At the transition-state theory on r2SCAN+rVV10 level, the reaction O-H* + MoO2Cl2 → O-MoO2Cl* + HCl at a full inhibitor layer of (3-aminopropyl)triethoxysilane (bound by APTES + H* → SiC7H18NO2* + C2H6O; 1.4 per nm²) on amorphous SiO$_{2}$ surface with an OH density of 4.1 nm⁻² (1.45 nm² supercell, gas pressure 10 Pa) (remark: not checked against measurements; an unconfirmed saddle; one patch of a glass that a learned potential made; the slab has a lower form; with estimated vibrations) shows an activation energy for reaction out of the adsorbed state from the Arrhenius equation at 400 °C of 1.04 eV, a log₁₀ of the Arrhenius prefactor for the surface reaction starting from the adsorbed state, in s⁻¹, at 400 °C of 13.2, a decadic logarithm of the rate coefficient in s⁻¹ for reaction out of the adsorbed state at 400 °C of 5.5, a log10 of the reverse rate constant in s⁻¹ at 400 °C of 12.3 and a log10 of the reaction probability at 400 °C of -6.1.
According to transition-state theory on optB88-vdW//r2SCAN+rVV10, the reaction APTES → C9H22NO3Si* + H* (by N-H scission, opening one of the surface's Si-N bonds; APTES = (3-aminopropyl)triethoxysilane) on a-Si$_{3}$N$_{4}$ with an areal density of 4.3 per nm² for NH$_{2}$ and 4.3 per nm² for NH (1.16 nm² supercell, gas pressure 10 Pa) (remark: r2SCAN+rVV10 missed its lab check on sticking probabilities; crowded by its periodic images; its edge-sharing tetrahedra may be unusually reactive; one patch of a glass that a learned potential made; the slab has a lower form) has an activation energy for reaction out of the adsorbed state from the Arrhenius equation at 250 °C of 1.21 eV, a decadic logarithm of the rate coefficient in s⁻¹ for reaction out of the adsorbed state at 250 °C of 2.2, a log10 of the reverse rate constant in s⁻¹ at 250 °C of 2.7 and a log10 of the site-normalized forward reaction rate in s⁻¹ at 250 °C, treating the reaction as irreversible of -0.5.
At the transition-state theory on r2SCAN+rVV10 level, the reaction AlMe2(OiPr) → AlMe(OiPr)* + Me* (AlMe2(OiPr) = isopropoxodimethylaluminium) at a full inhibitor layer of (dimethylamino)trimethylsilane (bound by SiMe3(NMe2) → SiC5H14N* + ½ H2; 1.9 per nm²) on bare Ru(0001) surface (1.57 nm² supercell, gas pressure 10 Pa) (remark: not checked against measurements; from a constrained structure, not a true saddle; the inhibitors move aside, over an unknown barrier; the top may be a constrained point on the way into the layer; with estimated vibrations) shows an activation energy for reaction out of the adsorbed state from the Arrhenius equation at 250 °C of 1.20 eV, a log₁₀ of the Arrhenius prefactor for the surface reaction starting from the adsorbed state, in s⁻¹, at 250 °C of 13.1, a decadic logarithm of the rate coefficient in s⁻¹ for reaction out of the adsorbed state at 250 °C of 1.5, a log10 of the reverse rate constant in s⁻¹ at 250 °C of -2.0 and a log10 of the site-normalized forward reaction rate in s⁻¹ at 250 °C, treating the reaction as irreversible of -3.2.
According to transition-state theory on r2SCAN+rVV10, the reaction C5H13O2Si* + H2O → C5H14O2Si + OH* at a full inhibitor layer of trimethoxy(propyl)silane (bound by Si(nPr)(OMe)3 → SiC5H13O2* + CH2O* + ½ H2; 2.0 per nm²) on bare W(110) (1.48 nm² cell, gas at 10 Pa) (remark: this method missed its lab check on layers' densities and losses; a higher saddle may lie on the way; the reference surface relaxed to a lower form) has an activation energy for reaction out of the adsorbed state from the Arrhenius equation at 250 °C of 0.12 eV, a log₁₀ of the Arrhenius prefactor for the surface reaction starting from the adsorbed state, in s⁻¹, at 250 °C of 13.4, a decadic logarithm of the rate coefficient in s⁻¹ for reaction out of the adsorbed state at 250 °C of 12.2 and a log10 of the reaction probability at 250 °C of -3.0.